{"formula": "potassium thallium oxide KTlO", "sg": "C2/m", "xc": "rev-vdW-DF2", "crystal density [g cm⁻³]": 6.14, "ΔE vs. competing phases [meV atom⁻¹]": -79}
{"formula": "calcium yttrium nickel silicide CaYNiSi2", "sg": "C2/m", "xc": "r²SCAN", "crystal density [g cm⁻³]": 4.21, "ΔE vs. competing phases [meV atom⁻¹]": 47, "atomization energy per atom [eV per atom]": 4.77, "density of states at the Fermi level [per eV per atom]": 0.41}
{"formula": "rhodochrosite (MnCO3)", "measured": "density = 3.7 g/cm³ (rhombohedral, single crystal)", "xc": "PBE", "crystal density [g cm⁻³]": 3.63, "ΔE vs. competing phases [meV atom⁻¹]": 18, "atomization energy per atom [eV per atom]": 5.64}
{"formula": "rubidium beryllium fluoride RbBe2F5", "sg": "R3", "xc": "r²SCAN+rVV10", "crystal density [g cm⁻³]": 2.91, "ΔE vs. competing phases [meV atom⁻¹]": 33, "atomization energy per atom [eV per atom]": 5.06}
{"formula": "OsOBr", "sg": "P2/c", "case": "spin polarisation off", "xc": "r²SCAN+rVV10", "crystal density [g cm⁻³]": 8.91, "atomization energy per atom [eV per atom]": 4.52, "density of states at the Fermi level [per eV per atom]": 0.513}
{"formula": "PbCdO2F2", "sg": "Fdd2", "xc": "r²SCAN", "crystal density [g cm⁻³]": 7.88, "ΔE vs. competing phases [meV atom⁻¹]": 62, "atomization energy per atom [eV per atom]": 3.56}
{"formula": "sodium tantalum nitride NaTaN2", "sg": "R-3m", "xc": "r²SCAN", "crystal density [g cm⁻³]": 8.10, "ΔE vs. competing phases [meV atom⁻¹]": -166, "atomization energy per atom [eV per atom]": 5.77}
{"formula": "intermetallic Fe2CoPd", "sg": "Fm-3m", "xc": "r²SCAN", "crystal density [g cm⁻³]": 8.97, "atomization energy per atom [eV per atom]": 4.55, "density of states at the Fermi level [per eV per atom]": 1.277}
{"formula": "Ba3BiCl3", "sg": "Pm-3m", "xc": "r²SCAN+rVV10", "crystal density [g cm⁻³]": 4.10, "atomization energy per atom [eV per atom]": 4.10}
{"formula": "PSI", "sg": "P21/c", "xc": "rev-vdW-DF2", "crystal density [g cm⁻³]": 3.78, "ΔE vs. competing phases [meV atom⁻¹]": -11}
{"formula": "strontium bismuth oxide Sr6Bi2O9", "sg": "P2", "xc": "r²SCAN", "crystal density [g cm⁻³]": 5.78, "ΔE vs. competing phases [meV atom⁻¹]": 93, "atomization energy per atom [eV per atom]": 4.84}
{"formula": "intermetallic LiPd", "sg": "P-6m2", "xc": "PBE", "crystal density [g cm⁻³]": 6.67, "ΔE vs. competing phases [meV atom⁻¹]": -106, "atomization energy per atom [eV per atom]": 3.10, "density of states at the Fermi level [per eV per atom]": 0.31}
{"formula": "ScSbO4", "sg": "I41/a", "xc": "r²SCAN", "crystal density [g cm⁻³]": 5.72, "atomization energy per atom [eV per atom]": 5.44}
{"formula": "LuPtSi", "sg": "P-62m", "xc": "PBE", "crystal density [g cm⁻³]": 12.52, "ΔE vs. competing phases [meV atom⁻¹]": 75, "atomization energy per atom [eV per atom]": 5.85, "density of states at the Fermi level [per eV per atom]": 0.41}
{"formula": "rubidium silver arsenide Rb3Ag3As2", "sg": "R-3m", "xc": "PBE", "crystal density [g cm⁻³]": 4.83, "ΔE vs. competing phases [meV atom⁻¹]": -57, "atomization energy per atom [eV per atom]": 2.33}
{"formula": "barium ruthenium oxide BaRuO3", "sg": "P63/mmc", "case": "spin polarisation off", "xc": "r²SCAN", "crystal density [g cm⁻³]": 6.61, "atomization energy per atom [eV per atom]": 5.36, "density of states at the Fermi level [per eV per atom]": 0.761}
{"formula": "LiScO2", "sg": "I41/amd", "xc": "r²SCAN", "crystal density [g cm⁻³]": 3.44, "ΔE vs. competing phases [meV atom⁻¹]": -67, "atomization energy per atom [eV per atom]": 6.07}
{"formula": "Cs3RbI4", "sg": "Pm-3m", "xc": "r²SCAN+rVV10", "crystal density [g cm⁻³]": 3.76, "ΔE vs. competing phases [meV atom⁻¹]": 38, "atomization energy per atom [eV per atom]": 2.86}
{"formula": "manganese chromium oxide Mn2CrO4", "sg": "C2/c", "xc": "r²SCAN+U", "crystal density [g cm⁻³]": 4.88, "ΔE vs. competing phases [meV atom⁻¹]": 8}
{"formula": "NaMn2O4", "sg": "Pmma", "xc": "r²SCAN+U", "crystal density [g cm⁻³]": 3.98}
{"formula": "stolzite (PbWO4)", "measured": "density = 8.23 g/cm³ (scheelite, single crystal, X-ray density, X-ray diffraction)", "xc": "r²SCAN+rVV10", "crystal density [g cm⁻³]": 8.50, "ΔE vs. competing phases [meV atom⁻¹]": -74, "atomization energy per atom [eV per atom]": 5.90}
{"formula": "calcium copper silicide CaCuSi", "sg": "P63/mmc", "xc": "PBE", "crystal density [g cm⁻³]": 3.59, "ΔE vs. competing phases [meV atom⁻¹]": 24, "atomization energy per atom [eV per atom]": 3.72, "density of states at the Fermi level [per eV per atom]": 0.97}
{"formula": "NdTa3S6", "sg": "R32", "xc": "PBE", "crystal density [g cm⁻³]": 7.03, "ΔE vs. competing phases [meV atom⁻¹]": 19}
{"formula": "erbium iron silicide ErFe2Si2", "sg": "I4/mmm", "xc": "PBE", "crystal density [g cm⁻³]": 7.56, "ΔE vs. competing phases [meV atom⁻¹]": -55, "density of states at the Fermi level [per eV per atom]": 0.90}